Calculated properties

MACE-MPA-0 (machine-learned potential) predicts that CaYB$_{2}$O$_{6}$ (space group No. 148) (remark: without LO-TO splitting) has a highest-frequency Γ mode without LO–TO splitting of 1072 cm⁻¹.

LDA gives Zr$_{2}$TiVAs$_{2}$ (space group No. 71) a volume of 16.3 A^3/atom.

SevenNet-l3i5 (machine-learned potential) gives CuNiGe$_{4}$ (space group No. 166) a formation energy from the elements of -0.02 eV per atom.

HSE06 gives Li$_{2}$InGaSe$_{4}$ (space group No. 82) (at 1.5 GPa) a volume of 23.9 A^3/atom.

r2SCAN predicts that V3Al (space group Pm-3n) (-0.75% uniaxial strain along [110]) has a net spin moment of 0.00 μB/atom.

r2SCAN gives Na$_{2}$BaSrBi$_{2}$ (space group No. 115) a reciprocal of the direction-averaged inverse hole effective mass of 1.059 m0.

MN12-L gives CaMg2La (space group Fm-3m) a N(E) within ~0.2 eV of E$_{F}$ of 0.954 states/eV per atom and an average v$_{F}$ of 3.421 10⁵ m/s.

PBEsol gives InGaAsP (space group No. 24) a formation energy from the elements of -0.27 eV per atom.